Calculations on NiSi2(311) surface (Fm-3m) (4.9 Å slab) with r2SCAN+rVV10 yield a surface energy of 1.88 J/m2.
With OFR2, we obtain for HfNb2Cr2N5 (R3m) a largest spin moment on one atom of 2.585 μB.
With r2SCAN, we obtain for CsScMnBr6 (P312) a largest spin moment on one atom of 4.610 μB.
Calculations on La2Cu2O5(100) surface (Pbam) (5.4 Å slab) with HSE03 yield a density of states within about 0.2 eV of the Fermi level of 0.411 states/eV per atom.
With rev-vdW-DF2, we obtain for layered perovskite Sr2RuO4 (I4/mmm) a density of states within about 0.4 eV of the Fermi level of 0.472 states/eV per atom.
With r2SCAN+D3(BJ), we obtain for ordered MoSSe0.5Te0.5 (Pm) a formation energy of -0.78 eV/atom.
With LDA, we obtain for Li2HCl(11-20) surface (R-3m) (11.6 Å slab) an ionization potential of 5.53 eV.
With HSE06, we obtain for Ti4GeC2Bi (P-6m2) a density of states within about 0.2 eV of the Fermi level of 0.439 states/eV per atom.
Calculations on CaSn2O3 (Pnma) with MS0 (remark: doubtful: it includes the strain energy of another functional's geometry) yield a formation energy of -1.93 eV/atom.
Calculations on neutral Sn_i in Zr6PdSn2 (P31m) (27 atoms/cell) with HISS yield a density of states within about 0.4 eV of the Fermi level of 0.549 states/eV per atom.
With PBEsol, we obtain for SnGe2Si4C3 (Cm) (remark: doubtful: the cell and its end members may not have kept one structure) an energy of mixing from Sn3Si4C3 and Ge3Si4C3 in the Cm structure of -11.23 meV/atom.
With r2SCAN+SOC, we obtain for neutral Al_Pt (next to 6 Al and 2 Cu) in Pt2CuAl3 (P-4m2) (24 atoms/cell) a density of states within about 0.4 eV of the Fermi level of 0.382 states/eV per atom.
With r2SCAN, we obtain for MgTl2SiSe4 (I-42m) a volume of 27.0 Å³/atom.
Calculations on Mn2TiS4 (C2/m) with r2SCAN (remark: doubtful) yield a volume of 18.2 Å³/atom.
With HSE06, we obtain for BaAlSnH(11-20) surface (P3m1) (9.1 Å slab) a calculated smallest direct gap of 0.928 eV.
Calculations on a two-dimensional crystal of ordered BiSbS1.5Te1.5 (Pm) (thickness of 2 layers) with HSEsol+SOC yield a calculated band gap of 0.24 eV.
With HSE12s, we obtain for Ni_Li in a sheet of LiH2N (12.5% Ni doping) (remark: doubtful) an electron affinity of 1.32 eV.
Calculations on W4Mo3 (R3m) with EAM (force field) yield an elastic constant C44 of 145.5 GPa, a Poisson's ratio (Hill average) of 0.291, a longitudinal speed of sound in a polycrystal of 5.622 km/s, a transverse speed of sound in a polycrystal of 3.050 km/s and an elastic Debye temperature of 403.2 K.
Calculations on CoCrP2 (P2_1/m) with r2SCAN (remark: doubtful: it includes the strain energy of another functional's geometry) yield a formation energy of -0.46 eV/atom.
With PBEsol, we obtain for Na2CN2 (C2/m) a calculated smallest direct gap of 3.301 eV.
With r2SCAN+rVV10, we obtain for Bi substituting for Se (site 1 of 3) in Mg2Cd3Se5 (I-4m2) (1 in 25) (remark: doubtful: it includes the strain energy of another functional's geometry) a substitution energy of 3.02 eV.
With r2SCAN, we obtain for Zr substituting for Nb (site 2 of 2) in Ta2Nb2TiC5 (R3m) (1 in 8) a density of states within about 0.4 eV of the Fermi level of 0.309 states/eV per atom.
With HSE06, we obtain for neutral V_Si in Zr4GaSi (I422) (24-atom supercell, referenced to the pure elements) (remark: doubtful: it includes the strain energy of another functional's geometry) a formation energy of 3.65 eV.
Calculations on MgY5Sc4(110) surface (P4/mmm) (9.7 Å slab) with PBEsol yield a density of states within about 0.2 eV of the Fermi level of 2.140 states/eV per atom.
Calculations on ScNb2B6 (P6/mmm) with PET-MAD-S 1.6 (machine-learned potential) yield a lowest optical phonon at the zone centre (negative if imaginary) of 223.4 cm⁻¹.
Calculations on neutral O_i in Sc2PdCu (Fm-3m) (32 atoms/cell) with HSE06 yield a density of states within about 0.4 eV of the Fermi level of 0.505 states/eV per atom.
Calculations on Bi3InO6 (R-3) with DD-PBE0 yield a calculated widest gap near the Fermi level of 3.657 eV and a calculated gap between filled and empty levels of 3.657 eV.
With PBEsol, we obtain for TaPt4 (I4/m) (remark: without LO-TO splitting) a highest zone-center phonon of 157 cm-1.
With r2SCAN+rVV10, we obtain for Y3RhNi (P2_1/m) a density of states within about 0.2 eV of the Fermi level of 0.728 states/eV per atom.
With PBEsol, we obtain for 2H-Au(11-20) surface (5.7 Å slab) (remark: doubtful) a surface energy of 1.16 J/m2. Measurements on Au (Fm-3m) find a mean surface energy of 1.4 J/m² (solid-vapor).
Calculations on Pb_In in MgSc2In (Cmcm) (on 1 of 12 sublattice sites) with r2SCAN yield a lattice constant a of 6.752 Å, a lattice constant b of 10.44 Å, a lattice constant c of 5.098 Å, a mean distance from the doped site to its 12 nearest neighbours of 3.207 Å and a change in volume per atom of 0.187 %.
Calculations on MgRh2In (P4/mmm) with LDA+SOC yield a density of states within about 0.4 eV of the Fermi level of 0.383 states/eV per atom.